## SmCuSn (space group No. 186), (10-10) face, terminated by a half layer of Sm, with CuSn beneath
r2SCAN meta-GGA results
outward relaxation of surface Sm atoms relative to the slab center: -0.33 Å

## V6C2N (space group P-31m), (10-10) surface, ending in half a plane of V2N over V2C
r2SCAN meta-GGA results
outward relaxation of surface V atoms relative to the slab center: -0.26 Å
outward relaxation of surface N atoms relative to the slab center: -0.09 Å

## CaRh2Si2 (space group I4/mmm), (101) surface, ending in half a plane of Ca over Rh
r2SCAN meta-GGA results
outward relaxation of surface Ca atoms relative to the slab center: -0.13 Å

## CuIn2AsTe2 (space group I-4m2), (116) surface, ending in Te over CuIn2As
r2SCAN+rVV10 results
outward relaxation of surface Te atoms relative to the slab center: 0.10 Å

## Ca$_2$ZnSi$_3$ (space group No. 69), (010) face, terminated by a half layer of Ca, with ZnSi$_3$ beneath
r2SCAN meta-GGA results
outward relaxation of surface Ca atoms relative to the slab center: -0.16 Å

## TiTa3Nb (space group C2/m), (510) surface, ending in TiTa3Nb over TiTa3Nb
r2SCAN meta-GGA results
outward relaxation of surface Ti atoms relative to the slab center: 0.01 Å
outward relaxation of surface Ta atoms relative to the slab center: -0.14 Å
outward relaxation of surface Nb atoms relative to the slab center: -0.08 Å

## Hf$_2$RhAl$_3$ (space group No. 166), (01-12) face, terminated by a half layer of Al, with Hf beneath
r2SCAN meta-GGA results
outward relaxation of surface Al atoms relative to the slab center: -0.05 Å

## CaCu$_2$Si$_2$ (space group No. 139), (103) face, Cu-terminated, with Si beneath
r2SCAN meta-GGA results
outward relaxation of surface Cu atoms relative to the slab center: -0.35 Å

## HoNiAl (space group P-62m), (10-10) surface, ending in Ho over Ni
r2SCAN meta-GGA results
outward relaxation of surface Ho atoms relative to the slab center: -0.18 Å

## Rh$_5$Al$_6$ (space group No. 71), (100) face, Rh$_5$Al$_6$-terminated, with Rh$_5$Al$_6$ beneath
r2SCAN meta-GGA results
outward relaxation of surface Rh atoms relative to the slab center: -0.09 Å

## FeTi3S6 (space group P-31c), (0001) surface, ending in half a plane of Ti over 3 S
r2SCAN meta-GGA results
outward relaxation of surface Ti atoms relative to the slab center: -0.43 Å

## Ni2DyB2 (space group C2/c), (310) face, outermost layer NiB2, subsurface Dy
r2SCAN meta-GGA results
outward relaxation of surface B atoms relative to the slab center: -0.13 Å
outward relaxation of surface Ni atoms relative to the slab center: -0.16 Å

## TmCd$_2$ (space group No. 191), (10-10) face, Cd-terminated, with Tm beneath
r2SCAN meta-GGA results
outward relaxation of surface Cd atoms relative to the slab center: 0.11 Å

## Ho$_3$Al$_2$ (space group No. 136), (101) face, Ho-terminated, with Al beneath
r2SCAN meta-GGA results
outward relaxation of surface Ho atoms relative to the slab center: -0.10 Å

## La$_2$O$_2$Se (lanthanum oxyselenide) (space group No. 164), (0001) face, O-terminated, with La beneath
r2SCAN meta-GGA results
outward relaxation of surface O atoms relative to the slab center: -0.09 Å

## tetragonal Ni$_{12}$P$_5$, (110) face, Ni-terminated, with P beneath
r2SCAN meta-GGA results
outward relaxation of surface Ni atoms relative to the slab center: -0.16 Å

## PbLa$_3$I$_3$ (space group No. 214), (211) face, terminated by I (out of PbLa$_3$I$_3$), with a half layer of La$_4$I$_4$, PbLa$_3$I$_2$ (out of PbLa$_3$I$_3$) and Pb$_2$La$_2$I$_2$ beneath
r2SCAN+rVV10 results
outward relaxation of surface I atoms relative to the slab center: -0.03 Å

## AgCu$_2$SbS$_4$ (space group No. 121), (001) face, terminated by a half layer of Cu, with 2 S beneath
r2SCAN meta-GGA results
outward relaxation of surface Cu atoms relative to the slab center: -1.10 Å

## Ag2TeS3 (space group Cmc21), (010) surface, ending in S over Te and Ag2S2
r2SCAN+rVV10 results
outward relaxation of surface S atoms relative to the slab center: -0.10 Å

## 2H-silver indium oxide (space group No. 194), (11-20) face, AgInO$_2$-terminated, with AgInO$_2$ beneath
r2SCAN meta-GGA results
outward relaxation of surface In atoms relative to the slab center: -0.15 Å
outward relaxation of surface Ag atoms relative to the slab center: -0.20 Å
outward relaxation of surface O atoms relative to the slab center: 0.01 Å

## Y7Pd2Se2 (space group Imm2), (010) surface, ending in half a plane of YSe2 over Y
r2SCAN meta-GGA results
outward relaxation of surface Y atoms relative to the slab center: -0.24 Å
outward relaxation of surface Se atoms relative to the slab center: -0.13 Å

## Tm3Ni6Al2 (space group Im-3m), (211) surface, ending in half a plane of Al over Tm
r2SCAN meta-GGA results
outward relaxation of surface Al atoms relative to the slab center: -0.09 Å

## LaMg$_2$ (space group No. 194), (10-11) face, terminated by a half layer of Mg, with 2 Mg beneath
r2SCAN meta-GGA results
outward relaxation of surface Mg atoms relative to the slab center: -0.22 Å

## Ba2MgSi2O7 (space group C2/c), (001) surface, ending in O over Ba and SiO
r2SCAN meta-GGA results
outward relaxation of surface O atoms relative to the slab center: -0.09 Å

## Pd3In7 (space group Im-3m), (110) surface, ending in half a plane of In over Pd
r2SCAN meta-GGA results
outward relaxation of surface In atoms relative to the slab center: -0.35 Å

## SrCuSn$_2$ (space group No. 63), (001) face, SrCuSn$_2$-terminated, with SrCuSn$_2$ beneath
r2SCAN meta-GGA results
outward relaxation of surface Sr atoms relative to the slab center: 0.02 Å
outward relaxation of surface Cu atoms relative to the slab center: -0.21 Å

## KNiPO4·H2O (space group Pmn21), (110) surface, ending in H (out of KH) over O, H, O, K (out of KH) and Ni
r2SCAN+U results
outward relaxation of surface H atoms relative to the slab center: 0.63 Å

## In$_2$AlP$_3$ (space group No. 119), (116) face, In$_2$AlP$_3$-terminated, with In$_2$AlP$_3$ beneath
r2SCAN meta-GGA results
outward relaxation of surface In atoms relative to the slab center: -0.39 Å
outward relaxation of surface Al atoms relative to the slab center: -0.52 Å

## BaS$_3$ (barium trisulfide) (space group No. 18), (010) face, terminated by a half layer of S, with S beneath
r2SCAN+rVV10 results
outward relaxation of surface S atoms relative to the slab center: -0.18 Å

## PrNi$_4$B (space group No. 191), (10-11) face, terminated by a half layer of Pr, with Ni beneath
r2SCAN meta-GGA results
outward relaxation of surface Pr atoms relative to the slab center: 0.10 Å

## beta-vanadium(IV) oxide sulfate, (100) face, terminated by O (out of O$_3$S), with O, V, O$_2$S (out of O$_3$S), O, O and O$_3$S beneath
r2SCAN+U results
outward relaxation of surface O atoms relative to the slab center: -0.60 Å

## Pb2(HF2)(PF6)F2 (space group P-1), (101) surface, ending in Pb over F
r2SCAN+rVV10 results
outward relaxation of surface Pb atoms relative to the slab center: -0.25 Å